We ran PBE0-D3(BJ) on r2SCAN+rVV10 geometries on the reaction Al-O + H2O → Al-OH + H-O of one molecule with one Al-O bond in amorphous Zr2Al2O7 (mean over 3 typical bonds) (remark: barely checked against measurements; a learned potential made the glass; probably about 0.2 eV too low, to judge by coupled cluster on molecules; the search is unsure in glasses with a metal; many such bonds gave no path; at some sites the attacked bond doesn't fully break; at some sites a higher saddle may lie on the way) and found that its TS energy (relative to the isolated molecule and bare glass) is 1.29 eV.
We ran r2SCAN+rVV10 on the reaction Mo(CO)6 → Mo(CO)5* + CO* at a full inhibitor layer of butanal (bound by butanal → C4H7O* + ½ H2; 4.0 per nm²) on bare tungsten(110) (1.48 nm² of surface per supercell) (remark: not checked against measurements; from a constrained structure, not a true saddle; the inhibitors move aside, over an unknown barrier) and found that its transition-state energy relative to the separated reactants is 0.70 eV, its activation energy from the adsorbed state is 1.10 eV and its transition-state energy difference between the inhibited and uninhibited surfaces (inhibited − uninhibited, each at its best site) is 6.30 eV.
When the reaction [C2H3O2]* + AlMe2(OiPr) → Me* + [C2H3O2]AlMe(OiPr) (AlMe2(OiPr) = isopropoxodimethylaluminium) at a full inhibitor layer of acetic acid (bound by AcOH + OH* → C2H3O2* + H2O; 3.4 per nm²) on amorphous SiO2 with 4.1 OH per 100 Å² of surface (1.45 nm² of surface per supercell) is calculated with ωB97M-V//r2SCAN+rVV10 (remark: not checked against measurements; an unconfirmed saddle; one patch of a glass that a learned potential made; the slab has a lower form), the transition-state energy relative to the separated reactants is 0.06 eV and the activation energy from the adsorbed state is 1.52 eV.
When the reaction [C4H10O3P]* + HfCp(NMe2)3 → NMe2* + [C4H10O3P]Hf(C5H5)(NMe2)2* (HfCp(NMe2)3 = (cyclopentadienyl)tris(dimethylamido)hafnium) at a full inhibitor layer of butylphosphonic acid (bound by BuPO3H2 → PC4H10O3* + ½ H2; 5.4 per nm²) on bare Cu(111) (1.48 nm² cell) is calculated with rev-vdW-DF2//r2SCAN+rVV10 (remark: not checked against measurements; a higher saddle may lie on the way; a surface atom is drawn up, over an unknown barrier; an inhibitor lifts off the surface, over an unknown barrier; from a constrained structure, not a true saddle; the true top may be higher), the transition-state energy relative to the separated reactants is 0.30 eV and the activation energy from the adsorbed state is 0.79 eV.
We ran optB88-vdW//r2SCAN+rVV10 on the reaction C6H6N* + H2 → aniline + H* at a full inhibitor layer of aniline (bound by aniline → C6H6N* + ½ H2; 2.0 per nm²) on bare cobalt(0001) (1.47 nm² of surface per supercell) (remark: r2SCAN+rVV10 missed its lab check on layers' densities and losses) and found that its transition-state energy relative to the separated reactants is 0.39 eV, its largest barrier from any local minimum along the path is 0.42 eV, its final-state energy with products adsorbed, relative to reactants at infinite separation is -0.72 eV, its reaction energy between isolated reactants and isolated products is 0.47 eV and its gaseous product desorption energy is 1.19 eV.
When the reaction O-H* + Hf(MeCp)2Me2 → O-Hf(MeCp)Me2* + MeCpH (Hf(MeCp)2Me2 = dimethylbis(methylcyclopentadienyl)hafnium) on amorphous Al2O3 with 7.2 OH per nm² (2.22 nm² cell) is calculated with rev-vdW-DF2//r2SCAN+rVV10 (remark: r2SCAN+rVV10 missed its lab check on barriers; one patch of a glass that a learned potential made; the slab has a lower form), the transition-state energy relative to the separated reactants is -0.01 eV.
We ran rev-vdW-DF2//r2SCAN+rVV10 on the reaction Hf(NEtMe)4 → Hf(NEtMe)3* + NEtMe* (Hf(NEtMe)4 = tetrakis(ethylmethylamido)hafnium) at a full inhibitor layer of acetic acid (bound by AcOH → C2H3O2* + ½ H2; 7.6 per nm²) on bare ruthenium(0001) (1.57 nm² of surface per supercell) (remark: not checked against measurements; a surface atom is drawn up, over an unknown barrier; from a constrained structure, not a true saddle; its electronic state is in doubt) and found that its transition-state energy relative to the separated reactants is 5.83 eV, its activation energy from the adsorbed state is 6.42 eV and its transition-state energy difference between the inhibited and uninhibited surfaces (inhibited − uninhibited, each at its best site) is 8.15 eV.
When the reaction O-[C3H9Si]* + HfCp(NMe2)3 → O-Hf(C5H5)(NMe2)2* + [C3H9Si]NMe2 (HfCp(NMe2)3 = (cyclopentadienyl)tris(dimethylamido)hafnium) at a full inhibitor layer of (dimethylamino)trimethylsilane (bound by SiMe3(NMe2) + H* → SiC3H9* + C2H7N; 2.5 per nm²) on amorphous HfO2 with 6.7 OH per 100 Å² of surface (1.19 nm² of surface per supercell) is calculated with r2SCAN+rVV10 (remark: not checked against measurements; a higher saddle may lie on the way; from a constrained structure, not a true saddle; one patch of a glass that a learned potential made; the true top may be higher), the transition-state energy relative to the separated reactants is 1.70 eV and the activation energy from the adsorbed state is 2.56 eV.
When the reaction Si-O + H2O → Si-OH + H-O of one molecule with one Si-O bond in amorphous-phase Hf2Si2O5N2 (for cleavage of one 1.62 Å bond chosen for its low transition- and final-state energies, with attack on Si bound to 3 O and 1 N, the leaving O bridging 2 Si at 132°) is calculated with r2SCAN+rVV10 (remark: barely checked against measurements; a learned potential made the glass; other bonds change too; probably about 0.2 eV too low, to judge by coupled cluster on molecules; the search is unsure in glasses with a metal; includes a lasting rearrangement of the glass), the TS energy (relative to the isolated molecule and bare glass) is 0.20 eV.
We ran r2SCAN+rVV10 on the reaction Si-C + NH3 → Si-NH2 + H-C of one molecule with one Si-C bond in amorphous Si36N22C28H54 (SiCN:H, [H] = 39 at.%) (lowest identified by screening such bonds) (remark: barely checked against measurements; the glass is a bond-switching model; probably about 0.2 eV too low, to judge by coupled cluster on molecules) and found that its TS energy (relative to the isolated molecule and bare glass) is 0.50 eV.
When the reaction [C6H5N]H* + TaCl5 → [C6H5N]TaCl4* + HCl at a full inhibitor layer of aniline (bound by aniline → C6H6N* + ½ H2; 2.6 per nm²) on bare molybdenum(110) (1.54 nm² of surface per supercell) is calculated with r2SCAN+rVV10 (remark: not checked against measurements), the transition-state energy relative to the separated reactants is 0.16 eV, the activation energy from the adsorbed state is 1.25 eV, the final-state energy with products adsorbed, relative to reactants at infinite separation is -0.43 eV and the reaction energy between isolated reactants and isolated products is 0.11 eV.
We ran rev-vdW-DF2//r2SCAN+rVV10 on the reaction MoO2Cl2 → MoO2Cl* + Cl* at a full inhibitor layer of acetylacetone (enol) (bound by Hacac → C5H7O2* + ½ H2; 3.4 per nm²) on bare TiN(100) (1.78 nm² cell) (remark: not checked against measurements) and found that its transition-state energy relative to the separated reactants is 0.59 eV, its transition-state energy difference between the inhibited and uninhibited surfaces (inhibited − uninhibited, each at its best site) is 3.84 eV and its final-state energy with products adsorbed, relative to reactants at infinite separation is -0.62 eV.
When the reaction Si-O + HF → Si-F + H-O of one molecule with one Si-O bond in amorphous Zn2SiO4 (at one 1.64 Å bond picked for a low transition state, with the attacked Si bonded to 4 O, and the leaving O to 1 Si and 2 Zn at angles of 108° and 125° to the bond) is calculated with r2SCAN on r2SCAN+rVV10 geometries (remark: barely checked against measurements; a learned potential made the glass; other bonds change too; probably about 0.2 eV too low, to judge by coupled cluster on molecules; the search is unsure in glasses with a metal; includes a lasting rearrangement of the glass; a higher saddle may lie on the way), the TS energy (relative to the isolated molecule and bare glass) is -0.19 eV.
When the reaction Mo(CO)6 → MoC6O6(NH2)* (in which the surface's Si-N bond parts, with what it took from the surface in brackets) at a full inhibitor layer of butanal (bound by butanal → C4H8O*; 0.9 per nm²) on NH2/NH-terminated amorphous Si3N4 (4.3 NH2/nm², 4.3 NH/nm²) (1.16 nm² of surface per supercell) is calculated with rev-vdW-DF2//r2SCAN+rVV10 (remark: not checked against measurements; from a constrained structure, not a true saddle; its edge-sharing tetrahedra may be unusually reactive; one patch of a glass that a learned potential made; the slab has a lower form), the transition-state energy relative to the separated reactants is 0.89 eV, the activation energy from the adsorbed state is 1.35 eV and the transition-state energy difference between the inhibited and uninhibited surfaces (inhibited − uninhibited, each at its best site) is -0.14 eV.
We ran HSE06-D3(BJ)//r2SCAN+rVV10 on the reaction O-H* + Hf(NMe2)4 → O-Hf(NMe2)3* + HNMe2 (Hf(NMe2)4 = tetrakis(dimethylamido)hafnium) at a full inhibitor layer of acetylacetone (enol) (bound by Hacac + OH* → C5H7O2* + H2O; 3.1 per nm²) on amorphous Ta2O5 with 4.7 OH per 100 Å² of surface (1.27 nm² of surface per supercell) (remark: not checked against measurements; from a constrained structure, not a true saddle; one patch of a glass that a learned potential made; the slab has a lower form) and found that its transition-state energy relative to the separated reactants is -0.31 eV and its activation energy from the adsorbed state is 0.58 eV.
We ran PBE0-D3(BJ) on r2SCAN+rVV10 geometries on the reaction Si-H + HF → Si-F + H2 of one molecule with one Si-H bond in amorphous Si46N32C26H28 (SiCN:H, [H] = 21 at.%) (at one 1.49 Å bond picked as typical, with the attacked Si bonded to H at 1.49, N at 1.87, C at 1.88 and C at 1.98 Å, and the leaving H to 1 Si) (remark: barely checked against measurements; the glass is a bond-switching model; this glass's gap and easiest reactions may be those of defects; probably about 0.2 eV too low, to judge by coupled cluster on molecules) and found that its TS energy (relative to the isolated molecule and bare glass) is 1.28 eV and its activation barrier ΔE‡ referenced to the molecule's most stable precursor state at the bond is 1.72 eV.